DFT results

Calculations on AlCrS3 (space group Cmc2_1, No. 36) with r2SCAN+rVV10 yield a softest optical mode frequency at q = 0 (negative if unstable) of 83.41 cm^-1.

With HSE06, we obtain for Pt3Rh (space group Pm-3m) (at 6 GPa) a softest optical mode frequency at q = 0 (negative if unstable) of 140.2 cm^-1.

With PET-OMat-S (machine-learned potential), we obtain for GaInAsP (space group P-4m2, No. 115) (+0.75% uniaxial deformation along [001]) a softest optical mode frequency at q = 0 (negative if unstable) of 50.90 cm^-1.

Calculations on Sn3C (space group P-3m1) with HSE06 yield a softest optical mode frequency at q = 0 (negative if unstable) of -29.17 cm^-1.

Calculations on RbGaIn2Cl6 (space group R3) with PBEsol yield a softest optical mode frequency at q = 0 (negative if unstable) of 32.92 cm^-1, an average high-frequency dielectric constant of 3.620 and a n_avg (long-wavelength limit, mean over directions) of 1.903.

With SevenNet-0 (machine-learned potential), we obtain for Zn3Mg2S4Te (space group R3m, No. 160) ((0001) biaxial strain, ε = -0.75%) a softest optical mode frequency at q = 0 (negative if unstable) of 26.95 cm^-1.

Calculations on Zn4MoZr (space group F-43m, No. 216) ((111) biaxial strain, ε = -0.5%) with HSE06 yield a softest optical mode frequency at q = 0 (negative if unstable) of 95.35 cm^-1.

With HSE06, we obtain for ZnCuPt2 (space group Pmmm, No. 47) a softest optical mode frequency at q = 0 (negative if unstable) of 84.53 cm^-1.

Calculations on Li2InAlSeS3 (space group P1) with r2SCAN yield a softest optical mode frequency at q = 0 (negative if unstable) of 89.82 cm^-1, an average high-frequency dielectric constant of 4.500 and a n_avg (long-wavelength limit, mean over directions) of 2.121.

With r2SCAN, we obtain for Al4YSr (space group I-4m2, No. 119) a softest optical mode frequency at q = 0 (negative if unstable) of 100.6 cm^-1.

Calculations on PdFe4Nb (space group F-43m, No. 216) with r2SCAN yield a softest optical mode frequency at q = 0 (negative if unstable) of 142.1 cm^-1.

With optB88-vdW, we obtain for L12 AgPt3 (space group Pm-3m, No. 221) (+1% uniaxial deformation along [110]) a softest optical mode frequency at q = 0 (negative if unstable) of 113.0 cm^-1.

Calculations on double perovskite strontium aluminum tantalate with PBEsol yield a softest optical mode frequency at q = 0 (negative if unstable) of -44.84 cm^-1.

Calculations on Al4PAsSb2 (space group Pmm2, No. 25) with HSE06 yield a softest optical mode frequency at q = 0 (negative if unstable) of 62.72 cm^-1.

With PBEsol, we obtain for ZnLiSbO4 (space group I-4, No. 82) a softest optical mode frequency at q = 0 (negative if unstable) of 137.1 cm^-1, an average high-frequency dielectric constant of 3.640 and a n_avg (long-wavelength limit, mean over directions) of 1.908.

Calculations on ZnCd3Se3Te (space group Cm, No. 8) with r2SCAN yield a softest optical mode frequency at q = 0 (negative if unstable) of 29.95 cm^-1.

Calculations on Rh3AsP (space group I212121) with r2SCAN yield a softest optical mode frequency at q = 0 (negative if unstable) of -35.06 cm^-1.

Calculations on BeO (beryllium oxide) (space group P6_3/m, No. 176) (at 3 GPa) with PBEsol yield a softest optical mode frequency at q = 0 (negative if unstable) of 235.3 cm^-1, an average lattice thermal conductivity at 300 K of 95.59 W/mK, a κL perpendicular to c at 300 K of 63.31 W/mK, a c-axis phonon thermal conductivity κph at T = 300 K of 160.2 W/mK and an average lattice thermal conductivity of the isotopically pure crystal at 300 K of 95.91 W/mK. Experimentally, BeO (P63mc) at ambient pressure has a thermal conductivity of 250 W/(m K) (substrate) and a thermal conductivity of 210 W/(m K) (300 K). Experimentally, BeO (bromellite, P63mc) at ambient pressure has a thermal conductivity of 370 W/(m K) (in the basal plane).

Calculations on MnSr2O3 (space group Immm, No. 71) (-1% uniaxial deformation along [010]) with SevenNet-0 (machine-learned potential) yield a softest optical mode frequency at q = 0 (negative if unstable) of 61.60 cm^-1.

Calculations on MgHgZn2S4 (space group P-4m2) with PET-OMAD-S+D3(BJ) (machine-learned potential) yield a softest optical mode frequency at q = 0 (negative if unstable) of 34.40 cm^-1.

Calculations on Hg3Cd3SeTe5 (space group Pmm2, No. 25) with PBEsol yield a softest optical mode frequency at q = 0 (negative if unstable) of 18.61 cm^-1, an average lattice thermal conductivity at 300 K of 1.200 W/mK and an average lattice thermal conductivity of the isotopically pure crystal at 300 K of 1.204 W/mK.

With PBEsol, we obtain for HgCuZr2 (space group P4/mmm, No. 123) a softest optical mode frequency at q = 0 (negative if unstable) of 83.59 cm^-1.

Calculations on Ca2Sr6N4Se (space group R3m, No. 160) ((0001) biaxial strain, ε = +1.6%) with PBEsol yield a softest optical mode frequency at q = 0 (negative if unstable) of 59.98 cm^-1.

With rVV10, we obtain for La2CuZn (space group R3m) a softest optical mode frequency at q = 0 (negative if unstable) of 91.26 cm^-1.

With PET-OMAD-S (machine-learned potential), we obtain for rock-salt cadmium sulfide (+3% uniaxial deformation along [001]) a softest optical mode frequency at q = 0 (negative if unstable) of 71.23 cm^-1.

Calculations on ordered PbSe0.5Te0.5 (space group P4/nmm, No. 129) ((001) biaxial strain, ε = +0.8%) with GFN1-xTB (tight binding) yield a softest optical mode frequency at q = 0 (negative if unstable) of -96.33 cm^-1.

Calculations on AlCuRh2 (space group P4/mmm, No. 123) with PBEsol yield a softest optical mode frequency at q = 0 (negative if unstable) of 95.94 cm^-1, a phonon resistivity ρph perpendicular to c at T = 300 K of 15.35 μΩ-cm, a c-axis electron-phonon resistivity at 300 K of 13.13 μΩ-cm, an electron-phonon coupling parameter of 0.284 and an electronic MFP λe (T = 300 K) of 6.729 nm.

Calculations on Hf4GaAlN2 (space group P-6m2) with PBEsol yield a softest optical mode frequency at q = 0 (negative if unstable) of 58.18 cm^-1, a phonon resistivity ρph perpendicular to c at T = 300 K of 19.36 μΩ-cm, a c-axis electron-phonon resistivity at 300 K of 32.19 μΩ-cm, an electron-phonon coupling parameter of 0.335 and an electronic MFP λe (T = 300 K) of 8.088 nm.

Calculations on Ga5In2P7 (space group I-4m2, No. 119) with PBEsol yield a softest optical mode frequency at q = 0 (negative if unstable) of 50.72 cm^-1.

Calculations on ordered PbS0.8Te0.2 (space group C2/m, No. 12) with PET-OMAD-S (machine-learned potential) yield a softest optical mode frequency at q = 0 (negative if unstable) of 36.36 cm^-1.

Calculations on Ca4SeS2Te (space group Pmmm, No. 47) with r2SCAN yield a softest optical mode frequency at q = 0 (negative if unstable) of 75.86 cm^-1.

Calculations on AlCuIrZr (space group F-43m, No. 216) with PBEsol yield a softest optical mode frequency at q = 0 (negative if unstable) of 92.79 cm^-1.